NbRhCo2 (space group P4/mmm), neutral Rh vacancy, 32-atom cell / DFT-r2SCAN / average outward movement of the atoms coordinating the defect site: -0.041 Å / maximum host-atom displacement: 0.099 Å
hR24-WB3 (space group R-3m) / DFT-HSE06 / DOS within ~0.2 eV of EF: 0.073 states/eV per atom
ScNi4Au (space group F-43m), neutral gold antisite on the nickel site (Au_Ni), periodic cell with 24 atoms / optB86b-vdW / DOS within ~0.4 eV of EF: 0.985 states/eV per atom
Y5ZrSb6 (space group C2/m), neutral zirconium antisite on the yttrium site (Zr_Y) (site 2 of 3), periodic cell with 36 atoms / DFT-r2SCAN / average outward movement of the atoms coordinating the defect site: -0.081 Å / maximum host-atom displacement: 0.089 Å